DFT results

DFT-HSE06 run on triclinic C4H12I4N2 (space group P-1) (remark: without LO-TO splitting) finished: top optical phonon = 3227 cm-1
PET-OMat-S+D3(BJ) (machine-learned potential) run on Al3As2Sb (space group P31m) (remark: without LO-TO splitting) finished: top optical phonon = 364 cm-1
DFT-PBEsol run on monoclinic IrNiCu2 (space group C2/m) (remark: without LO-TO splitting) finished: top optical phonon = 265 cm-1
SG4 run on monoclinic Tl2SiS3 (space group C2/m) (remark: without LO-TO splitting) finished: top optical phonon = 557 cm-1
PET-MAD-S 1.6 (machine-learned potential) run on cubic MgPo (magnesium polonide) (space group F-43m) (remark: without LO-TO splitting) finished: top optical phonon = 225 cm-1
SevenNet-0 (machine-learned potential) run on rhombohedral Ga5Al2P3Sb4 (space group R3m) (remark: without LO-TO splitting) finished: top optical phonon = 407 cm-1
SevenNet-l3i5 (machine-learned potential) run on cubic YNi2 (space group Fd-3m) (remark: without LO-TO splitting) finished: top optical phonon = 251 cm-1
DFT-r2SCAN run on rhombohedral RbUF6 (space group R-3) (remark: doubtful; without LO-TO splitting) finished: top optical phonon = 595 cm-1